α-cristobalite SiO$_2$(101) with 4.9 single Si-OH groups per nm², reaction O-Hf(OEt)3* → O-Hf(OH)(OEt)2* + CH2=CH2 (alkene elimination; following O-H* + Hf(OEt)4 → O-Hf(OEt)3* + EtOH; the grafted Hf is bonded to one O and one OH of the surface), A = 1.63 nm² per surface cell by r²SCAN+rVV10 -> zero-point correction to the activation barrier (from an intermediate) -0.22 eV, ΔZPE of reaction (to separated products) -0.16 eV
H-covered Si(001)-2×1, reaction H* + H* → H2(g) (recombinative desorption) at facing atoms of two dimer rows (Si-H and Si-H), 2.36 nm² cell by r²SCAN+rVV10 -> zero-point correction to the activation barrier -0.17 eV, ΔZPE of reaction (to separated products) -0.15 eV
Si$_{0.5}$Ge$_{0.5}$(100)-(2×1), with one F on each dimer atom, etch step (*Ge)2GeF2 → the surface without it + GeF2(g) (GeF2 leaving; once the site has reacted with 1 F2), surface area of 1.22 nm² per cell by r²SCAN+rVV10 (remark: one random arrangement of the alloy) -> zero-point correction to the activation barrier -0.06 eV, ΔZPE of reaction with the products at infinite separation -0.08 eV
Ge(111), with one H on each top Ge atom, etch step (*Ge)3GeH + CF2(g) → (*Ge)2GeH-CF2-*Ge (CF2 inserting into the Ge-Ge back bond), 1.25 nm² cell by r²SCAN+rVV10 -> ZPE(TS) − ZPE(adsorbed reactant) 0.04 eV, ZPE correction to the transition-state energy relative to the separated reactants 0.05 eV, ZPE(adsorbed reactant state) − ZPE(separated reactants) 0.02 eV, ΔZPE of reaction, from isolated reactants to product 0.10 eV